- Ge7Sb [R3m, No. 160]: DFT-LDA (remark: doubtful: the cell and its end members may not have kept one structure) energy of mixing from Sb and Ge in the R-3m structure 45.28 meV/atom
- Ge5Sb3 [Pm-3m, No. 221]: r²SCAN+SOC (remark: doubtful: the cell and its end members may not have kept one structure) energy of mixing from Sb and Ge in the R-3m structure 42.99 meV/atom